Computed values

PET-OMat-S (machine-learned potential) predicts that a sheet of OsReO6 (+1.6% biaxial strain in its plane) has an E$_{strain}$ of 8.435 meV per atom and a mean in-plane stress (σ$_{xx}$ + σ$_{yy}$)/2 (negative in compression) of 4.553 N/m.
HSE gives Sc3SnO2 (space group P63/mmc) a near-Fermi-level density of states (DOS, window half-width ≈ 0.4 eV) of 0.362 states/eV per atom.
PET-OMAD-S (machine-learned potential) predicts that Ge$_2$CdBi$_2$ (space group #139) (remark: without LO-TO splitting) has a highest optical phonon frequency at Γ of 180 1/cm.
HSE gives Fe2Pd3Ni3 (space group Pmmm) (remark: doubtful: it relaxed to a cell whose proportions differ from the given one's by over 8%) an E$_{form}$ of -0.33 eV atom⁻¹.